NbCoNiIn [F-43m, cubic] was studied in r²SCAN+SOC, where its MAE per unit volume equals -0.077 MJ/m³ and its E_MCA equals -0.028 meV per magnetic atom.
CuCoOS [P2_1/m, monoclinic] was studied in r²SCAN+SOC, where its MAE per unit volume equals 1.63 MJ/m³ and its E_MCA equals 0.30 meV per magnetic atom.
Within r²SCAN+SOC, Sc4Co2NiIr [R-3m, rhombohedral] is found to have a MAE per unit volume of 1.60 MJ/m³ and an E_MCA of 0.43 meV per magnetic atom.
Within r²SCAN+SOC, Ti6Nb2Mo [P-3m1, trigonal] is found to have a MAE per unit volume of 0.25 MJ/m³, an E_MCA of 0.061 meV per magnetic atom, a magnetic anisotropy field HK of 1.7 T, a κ (magnetic hardness) of 1.52 and a BH_max limit of 27 kJ/m³.
Within r²SCAN+SOC, CrCo4Al5 [P4/mmm] is found to have a MAE per unit volume of 0.0061 MJ/m³ and an E_MCA of 0.0009 meV per magnetic atom.
MnPt9Ga2 [P4/mmm, tetragonal] was studied in r²SCAN+SOC, where its MAE per unit volume equals 0.13 MJ/m³, its E_MCA equals 0.15 meV per magnetic atom, its magnetic anisotropy field HK equals 1.1 T, its κ (magnetic hardness) equals 1.33 and its BH_max limit equals 18 kJ/m³.
Y2CoZnC [P4/mmm, tetragonal] was studied in r²SCAN+SOC, where its MAE per unit volume equals 0.26 MJ/m³ and its E_MCA equals 0.15 meV per magnetic atom.
C18H12F4MnN2O6 [P-1, triclinic] was studied in r²SCAN+SOC, where its MAE per unit volume equals 0.0043 MJ/m³ and its E_MCA equals 0.011 meV per magnetic atom.
Within r²SCAN+SOC, Ba2Mn2O5 [Pbam, orthorhombic] is found to have a MAE per unit volume of 0.087 MJ/m³ and an E_MCA of 0.034 meV per magnetic atom.
ZrMn4B2 [Cmmm, orthorhombic] was studied in r²SCAN+SOC, where its MAE per unit volume equals 0.13 MJ/m³ and its E_MCA equals 0.017 meV per magnetic atom.
Rb2CrMoN4 [R3, rhombohedral] was studied in r²SCAN+SOC, where its MAE per unit volume equals -0.0010 MJ/m³ and its E_MCA equals -0.0008 meV per magnetic atom.
Within r²SCAN+SOC, Zr2VFe3 [P6_3/mmc, hexagonal] is found to have a MAE per unit volume of 1.23 MJ/m³, an E_MCA of 0.18 meV per magnetic atom, a magnetic anisotropy field HK of 6.5 T, a κ (magnetic hardness) of 2.60 and a BH_max limit of 45 kJ/m³.